First-principles data

crystal  space group  case  method  remark  ⁴⁷Ti QCC [MHz]  η_EFG
rutile titanium dioxide  P42/mnm  Ta replacing Ti, charge 0, spin 1/2, about C2v symmetry, nucleus: Ti with 6 O at 1.86 to 2.03 Å, 2.86 Å from the atom with the most spin, the higher in isotropic coupling's size of 2 such  HSE06 hybrid DFT  not checked against measurements; the defect's images may have set the spin's place  21.1  0.01